Computed values

L12 TaIr3 (space group Pm-3m) by DFT-r2SCAN => incompressibility 352 GPa